Computed values

Task: estimate the r2SCAN ΔSCF on r2SCAN+rVV10 geometries result for a C atom (in C7H7O; bonded to 3 C) of reacted benzaldehyde (turned into C7H7O (with H from the slab, on Si)) on H-covered Si(100)-p(2×1) with all dimers doubly occupied (one H per dimer Si) (0.85 nm⁻² coverage) (remark: not checked against measurements; other products may be lower).
Answer: core-level C 1s binding-energy shift (relative to C bonded to 3 C in gaseous benzaldehyde) -1.44 eV, initial-state part of the C 1s shift (relative to C bonded to 3 C in gaseous benzaldehyde) -0.07 eV and final-state (screening) part of the C 1s shift (relative to C bonded to 3 C in gaseous benzaldehyde) -1.37 eV